According to transition-state theory on PBEsol with r²SCAN+rVV10's prefactor, an osmium adatom on ruthenium (0001) (remark: the same calculation in r2SCAN+rVV10 missed its lab check on barriers) has a rate per path of hopping in the easiest direction (25 °C) of 8.7 s⁻¹, a rate per path of hopping in the easiest direction (100 °C) of 1900 s⁻¹, a rate per path of hopping in the easiest direction (250 °C) of 850000 s⁻¹ and a rate per path of hopping in the easiest direction (400 °C) of 2.5e+07 s⁻¹. According to transition-state theory on RPBE with r²SCAN+rVV10's prefactor, a single Bi adatom on Ag(100) (remark: the same calculation in r2SCAN+rVV10 missed its lab check on barriers) has a rate per path of hopping in the easiest direction (25 °C) of 79 s⁻¹, a rate per path of hopping in the easiest direction (100 °C) of 9300 s⁻¹, a rate per path of hopping in the easiest direction (250 °C) of 2.1e+06 s⁻¹ and a rate per path of hopping in the easiest direction (400 °C) of 4.4e+07 s⁻¹. According to transition-state theory on RPBE, a single W adatom on Al(111) with Mn in a quarter of its top layer (remark: not checked against measurements; the search for paths was incomplete; a lower site may have been missed; the adatom is metastable, as it's lower once it enters or rearranges the surface; the adatom is partly embedded, or the surface buckles under it; the added element's arrangement is assumed; the prefactor is assumed, and may be tenfold off) has a rate per path of hopping in the easiest direction (25 °C) of 1.3e-30 s⁻¹, a rate per path of hopping in the easiest direction (100 °C) of 6.1e-22 s⁻¹, a rate per path of hopping in the easiest direction (250 °C) of 5.2e-12 s⁻¹ and a rate per path of hopping in the easiest direction (400 °C) of 1.7e-06 s⁻¹. According to transition-state theory on RPBE with r²SCAN+rVV10's prefactor, an iron adatom on platinum (111) (remark: the same calculation in r2SCAN+rVV10 missed its lab check on barriers) has a rate per path of hopping in the easiest direction (25 °C) of 1.2e+09 s⁻¹, a rate per path of hopping in the easiest direction (100 °C) of 5.9e+09 s⁻¹, a rate per path of hopping in the easiest direction (250 °C) of 3.7e+10 s⁻¹ and a rate per path of hopping in the easiest direction (400 °C) of 1e+11 s⁻¹. According to transition-state theory on RPBE, a single W adatom on Ti(0001) under 3% of biaxial tension (remark: not checked against measurements; functionals disagree on its spin; the prefactor is assumed, and may be tenfold off; only a scale, as the barrier is under 3 kT) has a rate per path of hopping in the easiest direction (400 °C) of 1.2e+12 s⁻¹. At the transition-state theory on HSE06//r²SCAN+rVV10 level, a single lead adatom on the silicon (100)-(2×1) surface with one hydrogen atom bonded to every dimer atom (remark: the same calculation in r2SCAN+rVV10 missed its lab check on barriers; assumes that the spin changes freely along the path; the prefactor is assumed, and may be tenfold off) shows a rate per path of hopping in the easiest direction (25 °C) of 3.6e-13 s⁻¹, a rate per path of hopping in the easiest direction (100 °C) of 5.3e-08 s⁻¹, a rate per path of hopping in the easiest direction (250 °C) of 0.045 s⁻¹ and a rate per path of hopping in the easiest direction (400 °C) of 93 s⁻¹. According to transition-state theory on RPBE with PBEsol's prefactor, a single Ir adatom on Pd(100) (remark: the same calculation in r2SCAN+rVV10 missed its lab check on barriers; the slab's magnetism may be an artefact) has a rate per path of hopping in the easiest direction (25 °C) of 3.1e-08 s⁻¹, a rate per path of hopping in the easiest direction (100 °C) of 0.00031 s⁻¹, a rate per path of hopping in the easiest direction (250 °C) of 11 s⁻¹ and a rate per path of hopping in the easiest direction (400 °C) of 3900 s⁻¹. According to transition-state theory on rev-vdW-DF2 with r²SCAN+rVV10's prefactor, a lone Cr adatom on an octahedrally coordinated (1T) HfS2 monolayer (remark: the same calculation in r2SCAN+rVV10 missed its lab check on barriers; a closer site of lower spin may have been missed) has a rate per path of hopping in the easiest direction (25 °C) of 64 s⁻¹, a rate per path of hopping in the easiest direction (100 °C) of 9800 s⁻¹, a rate per path of hopping in the easiest direction (250 °C) of 3e+06 s⁻¹ and a rate per path of hopping in the easiest direction (400 °C) of 7.3e+07 s⁻¹. According to transition-state theory on PBEsol with r²SCAN+rVV10's prefactor, a single N adatom on Rh(100) (remark: the same calculation in r2SCAN+rVV10 missed its lab check on barriers) has a rate per path of hopping in the easiest direction (25 °C) of 4.4 s⁻¹, a rate per path of hopping in the easiest direction (100 °C) of 1100 s⁻¹, a rate per path of hopping in the easiest direction (250 °C) of 610000 s⁻¹ and a rate per path of hopping in the easiest direction (400 °C) of 2e+07 s⁻¹. At the transition-state theory on r²SCAN+rVV10 with PBEsol's prefactor level, a silicon adatom on molybdenum (100) (remark: this method missed its lab check on barriers; the slab's magnetism may be an artefact) shows a rate per path of hopping in the easiest direction (25 °C) of 9.7e-16 s⁻¹, a rate per path of hopping in the easiest direction (100 °C) of 3.9e-10 s⁻¹, a rate per path of hopping in the easiest direction (250 °C) of 0.00098 s⁻¹ and a rate per path of hopping in the easiest direction (400 °C) of 3.4 s⁻¹. According to transition-state theory on r²SCAN+rVV10, an isolated Ga atom adsorbed on the bare (101) facet of anatase TiO2 (remark: this method missed its lab check on barriers) has a rate per path of hopping in the easiest direction (25 °C) of 2e+06 s⁻¹, a rate per path of hopping in the easiest direction (100 °C) of 3.5e+07 s⁻¹, a rate per path of hopping in the easiest direction (250 °C) of 9.3e+08 s⁻¹ and a rate per path of hopping in the easiest direction (400 °C) of 5.7e+09 s⁻¹. According to transition-state theory on RPBE with r²SCAN+rVV10's prefactor, a single Bi adatom on W(100) (remark: the same calculation in r2SCAN+rVV10 missed its lab check on barriers) has a rate per path of hopping in the easiest direction (25 °C) of 0.16 s⁻¹, a rate per path of hopping in the easiest direction (100 °C) of 70 s⁻¹, a rate per path of hopping in the easiest direction (250 °C) of 75000 s⁻¹ and a rate per path of hopping in the easiest direction (400 °C) of 3.6e+06 s⁻¹. According to transition-state theory on RPBE with r²SCAN+rVV10's prefactor, a tin adatom on gold (100) (remark: the same calculation in r2SCAN+rVV10 missed its lab check on barriers) has a rate per path of hopping in the easiest direction (25 °C) of 40 s⁻¹, a rate per path of hopping in the easiest direction (100 °C) of 5800 s⁻¹, a rate per path of hopping in the easiest direction (250 °C) of 1.7e+06 s⁻¹ and a rate per path of hopping in the easiest direction (400 °C) of 3.9e+07 s⁻¹. According to transition-state theory on r²SCAN+rVV10, a single silver adatom on the germanium (100)-(2×1) surface with one hydrogen atom bonded to every dimer atom (remark: this method missed its lab check on barriers; it lies within the top layers, so is no ordinary adatom; may depend on the cell and k-mesh; only a scale, as the barrier is under 3 kT) has a rate per path of hopping in the easiest direction (400 °C) of 9e+10 s⁻¹. According to transition-state theory on rev-vdW-DF2 with r²SCAN+rVV10's prefactor, a single Ir adatom on a WS2 monolayer (remark: the same calculation in r2SCAN+rVV10 missed its lab check on barriers) has a rate per path of hopping in the easiest direction (25 °C) of 3.3e-06 s⁻¹, a rate per path of hopping in the easiest direction (100 °C) of 0.017 s⁻¹, a rate per path of hopping in the easiest direction (250 °C) of 300 s⁻¹ and a rate per path of hopping in the easiest direction (400 °C) of 67000 s⁻¹. According to transition-state theory on r²SCAN+rVV10, a single Ag adatom on the diamond(111)–H surface at full termination, one H per top C site (remark: this method missed its lab check on barriers; a barrier under about 0.01 eV isn't resolved; the search for paths was incomplete; a saddle lies slightly off the traced path; the prefactor is assumed, and may be tenfold off; only a scale, as the barrier is under 3 kT) has a rate per path of hopping in the easiest direction (25 °C) of 4.9e+12 s⁻¹, a rate per path of hopping in the easiest direction (100 °C) of 6.5e+12 s⁻¹, a rate per path of hopping in the easiest direction (250 °C) of 9.5e+12 s⁻¹ and a rate per path of hopping in the easiest direction (400 °C) of 1.3e+13 s⁻¹. According to transition-state theory on rev-vdW-DF2 with r²SCAN+rVV10's prefactor, a single Mn adatom on monolayer MoS2 under 1.5% of biaxial tension (remark: the same calculation in r2SCAN+rVV10 missed its lab check on barriers; assumes that the spin changes freely along the path; functionals disagree on its spin) has a rate per path of hopping in the easiest direction (25 °C) of 3000 s⁻¹, a rate per path of hopping in the easiest direction (100 °C) of 190000 s⁻¹, a rate per path of hopping in the easiest direction (250 °C) of 2.2e+07 s⁻¹ and a rate per path of hopping in the easiest direction (400 °C) of 3.1e+08 s⁻¹. At the transition-state theory on PBEsol level, a single Ir adatom on monolayer h-BN under 3% of biaxial tension (remark: the same calculation in r2SCAN+rVV10 missed its lab check on barriers; functionals disagree on its spin; the prefactor is assumed, and may be tenfold off) shows a rate per path of hopping in the easiest direction (25 °C) of 4.7e+07 s⁻¹, a rate per path of hopping in the easiest direction (100 °C) of 6.3e+08 s⁻¹, a rate per path of hopping in the easiest direction (250 °C) of 1.3e+10 s⁻¹ and a rate per path of hopping in the easiest direction (400 °C) of 7.6e+10 s⁻¹. According to transition-state theory on PBEsol with r²SCAN+rVV10's prefactor, isolated Ti(ads) on biaxially strained Cu(110) (ε = −3%, compressive) (remark: not checked against measurements; the adatom is metastable, as it's lower once it enters or rearranges the surface; only a scale, as the barrier is under 3 kT) has a rate per path of hopping in the easiest direction (100 °C) of 2.2e+11 s⁻¹, a rate per path of hopping in the easiest direction (250 °C) of 4.6e+11 s⁻¹ and a rate per path of hopping in the easiest direction (400 °C) of 6.8e+11 s⁻¹.